DFT results

tetragonal Sr₂CoOsO₆ (space group No. 87), neutral Va(Co), 40-atom cell, chemical potentials of the pure elements by DFT (PBEsol) (remark: doubtful) -> formation enthalpy 0.84 eV